First-principles data

amorphous HfO₂ surface with an OH density of 6.7 nm⁻², (cyclopentadienyl)tris(dimethylamido)hafnium adsorbed on a full inhibitor layer of CF3COOH (bound by CF3COOH + OH* → C2O2F3* + H2O; 4.2 per nm²), less one molecule per cell,, lateral cell area: 1.19 nm² by rev-vdW-DF2//r²SCAN+rVV10 (remark: not checked against measurements; one patch of a glass that a learned potential made) → molecular adsorption energy, E(surface + molecule) − E(surface) − E(molecule) -0.66 eV
Ru(0001) (clean surface), H2O adsorbed on a full inhibitor layer of 1-hexyne (bound by BuCCH → C6H9* + ½ H2; 6.3 per nm²), lateral cell area: 1.57 nm² by transition-state theory on optB88-vdW//r²SCAN+rVV10 (remark: r2SCAN+rVV10 missed its lab check on layers' densities and losses) → activation energy of non-dissociative desorption at 250 °C (Arrhenius) 0.06 eV, log10 of the rate constant for non-dissociative desorption in s⁻¹ at 150 °C 12.4, log10 of the rate constant for non-dissociative desorption in s⁻¹ at 250 °C 12.6, log10 of the rate constant for non-dissociative desorption in s⁻¹ at 350 °C 12.7, log10 of the rate constant for non-dissociative desorption in s⁻¹ at 450 °C 12.7
TiN(111), with a full layer of O in the places of the next N, and H on one O in three, HfCl4 adsorbed on a full inhibitor layer of 3-hexyne (bound by hexyne + H* → C6H11*; 3.1 per nm²), less one molecule per cell,, 1.62 nm² cell, gas at 10 Pa by transition-state theory on r²SCAN+rVV10 (remark: not checked against measurements; with estimated vibrations) → log10(θ) at adsorption-desorption equilibrium for the intact molecule, 250 °C, reactions ignored -8.0
α-cristobalite SiO2(101) with 4.9 NH2 per nm², reaction N-H* + Ru(tmm)(CO)3 → N-Ru(CO)3(tmm·H)* (Ru(tmm)(CO)3 = tricarbonyl(trimethylenemethane)ruthenium), 1.63 nm² cell by ωB97M-V//r²SCAN+rVV10 (remark: r2SCAN+rVV10 missed its lab check on barriers; a lower path may exist; the slab has a lower form; the surface is metastable, as it has a lower form) → ΔE‡ (from the adsorbed state) 1.33 eV, ΔE_TS (vs. separated reactants) 0.73 eV
bare Cu(111), reaction Hf(NMe2)4 → Hf(NMe2)3* + NMe2* (Hf(NMe2)4 = tetrakis(dimethylamido)hafnium) at a full inhibitor layer of octylphosphonic acid (bound by OctPO3H2 → PC8H18O3* + ½ H2; 5.4 per nm²), 1.48 nm² cell by rev-vdW-DF2//r²SCAN+rVV10 (remark: not checked against measurements; a surface atom is drawn up, over an unknown barrier; from a constrained structure, not a true saddle; its electronic state is in doubt; the inhibitors move aside, over an unknown barrier) → ΔE_TS (vs. separated reactants) 3.94 eV, ΔE‡ (from the adsorbed state) 4.41 eV
W(110) (clean surface), WF6 adsorbed on a full inhibitor layer of aniline (bound by aniline → C6H6N* + ½ H2; 2.7 per nm²), lateral cell area: 1.48 nm² by transition-state theory on rev-vdW-DF2//r²SCAN+rVV10 (remark: not checked against measurements; the adsorbed precursor is ionized, so this holds only at about one per cell; with estimated vibrations) → activation energy of non-dissociative desorption at 400 °C (Arrhenius) 0.84 eV, log10 of the rate constant for non-dissociative desorption in s⁻¹ at 250 °C 7.3, log10 of the rate constant for non-dissociative desorption in s⁻¹ at 400 °C 9.2, log10 of the rate constant for non-dissociative desorption in s⁻¹ at 550 °C 10.3